## Zn3Ta2O8 (C2/c), substitutional Ge impurity at the Zn site (Ge_{Zn}) (site 1 of 2), 1 in every 6 substituted
r²SCAN+D3(BJ) results
energy of substitution: 2.24 eV

## ScInCS (P2/m)
PBEsol results
atomic volume: 15.7 Å³/atom

## TaNbP2 (Pc), neutral P vacancy (V_{P}) (next to 1 Nb and 5 Ta), 32-atom cell, chemical potentials of the pure elements
PBEsol results
defect formation energy: 4.63 eV

## Ca2Y4Ag3 (Amm2)
r²SCAN results
average distance from Y to its 4 nearest neighbors: 3.242 Å

## MgCdZn4S6 (R3), neutral S vacancy (V_{S}) (next to 1 Cd, 1 Mg and 2 Zn), supercell of 48 atoms
DD-r²SCANH results
computed width of the largest electronic gap close to EF: 3.791 eV
computed E_LUMO − E_HOMO: 3.791 eV

## GaVO4 (Cmcm), Sn substituting for Ga, 1 in 6
DD-r²SCANH results
computed width of the largest electronic gap close to EF: 3.939 eV
computed E_LUMO − E_HOMO: 0.758 eV
net spin magnetic moment per cell: 1 μB
maximum spin magnetic moment on a single atom: 0.338 μB

## CsCd2BO3Cl2 (R32)
HSE06 results
computed band-gap energy: 4.10 eV

## LaAuIn5 (P4/mmm), neutral La-on-Au antisite defect (La_{Au}), supercell of 28 atoms
PBEsol results
electronic density of states near the Fermi level (within about 0.4 eV): 0.526 states/eV per atom